DFT results

Ta2O5 (space group Pmm2) (under biaxial strain of +2.4% in the (001) plane) was studied in DFT-PBEsol, where its hole mass (harmonic mean over directions) equals 1.868 m_e, its energy relative to the unstrained cell equals 16.56 meV/atom and its mean in-plane stress, positive in tension equals 9.263 GPa.

YSc2InN4 (space group Pmm2) (+1% biaxial strain in the (001) plane) was studied in DFT-PBEsol, where its hole mass (harmonic mean over directions) equals 0.365 m_e, its energy relative to the unstrained cell equals 2.932 meV/atom and its mean in-plane stress, positive in tension equals 3.957 GPa.

α-PbO2-type MgH2 (under biaxial strain of -1% in the (001) plane) was studied in vdW-DF-cx, where its hole mass (harmonic mean over directions) equals 1.335 m_e, its energy relative to the unstrained cell equals 0.608 meV/atom and its mean in-plane stress, positive in tension equals -0.996 GPa.

ordered Ge1.5Si1.5N4 (space group P-6) (under biaxial strain of -1.5% in the (0001) plane) was studied in DFT-PBEsol (remark: doubtful), where its hole mass (harmonic mean over directions) equals 1.351 m_e and its energy relative to the unstrained cell equals 7.766 meV/atom.